Crystal, Symmetry, Method, G-modulus [GPa], Young's modulus E [GPa], ν, ρ [g/cm3], Bulk modulus [GPa], A^U
Fe3Al2Ge3, "P-1, No. 2", r2SCAN meta-GGA, 86.3, 203, 0.18, 6.78, 105, 0.26
HfFeRhAl, F-43m, r2SCAN meta-GGA, 116, 285, 0.23, 10.5, 176, 0.00
Hf2ZrNiPd3As4, "Pm, No. 6", r2SCAN meta-GGA, 58.3, 153, 0.32, 9.67, 137, 0.21
La8Ir4Ag, "C2/m, No. 12", r2SCAN meta-GGA, 12.7, 34.8, 0.37, 8.15, 42.1, 1.5
Ca2Zn2GeSi, P-6m2, r2SCAN meta-GGA, 47.2, 111, 0.18, 4.04, 53.9, 0.74
CaVF7, "P2_1/m, No. 11", r2SCAN meta-GGA, 17.2, 46.1, 0.34, 3.44, 38.9, 8.0
Hf2Pd2AlBi, I-42d, r2SCAN meta-GGA, 58.0, 151, 0.30, 10.7, 125, 0.16
LaCoN3, "P-1, No. 2", r2SCAN meta-GGA, 25.7, 69.0, 0.34, 5.17, 61.7, 3.4
Y2PdZn3, "Pmm2, No. 25", r2SCAN meta-GGA, 31.2, 82.9, 0.33, 6.64, 76.4, 0.27
KNa2FeO3, "Pnma, No. 62", r2SCAN+U, 31.9, 81.4, 0.28, 3.05, 60.4, 0.07
W5Cr, "Cmmm, No. 65", r2SCAN meta-GGA, 153, 395, 0.29, 17.6, 309, 0.04
Mg7Au2In, I4/mmm, r2SCAN meta-GGA, 28.2, 72.3, 0.28, 5.19, 54.9, 0.26